Calculated properties

interstitial O in amorphous In-Zn oxide (In:Zn = 1:2), at a site where it rests at charge 0 as a peroxide ion, with O bonded to Zn at 2.04 Å, Zn at 2.05 Å, Zn at 2.11 Å, and O bonded to Zn at 2.01 Å, Zn at 2.02 Å, Fermi level at the conduction band minimum, against ½O2; HSE06 (remark: a learned potential made the glass; not checked against measurements, and a related check on crystals missed; a single hole may be bound too weakly; one site in one model); formation energy (charge -1): 0.55 eV